compound  symmetry  system  theory  remark  result
Cu₆Si₂N  Fm3̄m, #225  -  BLYP  doubtful  density of states within about 0.2 eV of the Fermi level 0.390 states/eV per atom
RhCu₂Al₄  Cmmm, #65  -  OFR2  -  density of states within about 0.2 eV of the Fermi level 0.244 states/eV per atom
ScSi₂  Cmcm, #63  -  LDA  -  density of states within about 0.2 eV of the Fermi level 0.361 states/eV per atom
HfCu₂Si₂  I4/mmm, #139  -  revTPSS  -  density of states within about 0.2 eV of the Fermi level 0.263 states/eV per atom
Ti₃Cu  Pm3̄n, #223  in the unit cell of Ti₃Au  PBEsol  -  density of states within about 0.2 eV of the Fermi level 1.332 states/eV per atom
ZrNi6Al  P4/mmm  +3% biaxial strain in the (110) plane, other dimensions held  r2SCAN-L  -  density of states within about 0.2 eV of the Fermi level 0.802 states/eV per atom
NaGaSn  P6₃/mmc, #194  -  PBEsol  -  density of states within about 0.2 eV of the Fermi level 0.110 states/eV per atom; shear modulus (Hill average) 17.73 GPa; Young's modulus (Hill average) 43.37 GPa; elastic constant C11 101.0 GPa; elastic constant C12 29.08 GPa; elastic constant C13 7.51 GPa
RuGe₂  C2/m, #12  at a pressure of 15 GPa  r2SCAN  doubtful: the average over energy may be far from the value at the Fermi level itself, and can even change the other way  density of states within about 0.2 eV of the Fermi level 0.159 states/eV per atom